Calculated properties

orthorhombic PbSn (space group Pmma, No. 51); HSE; calculated band gap Eg 0.00 eV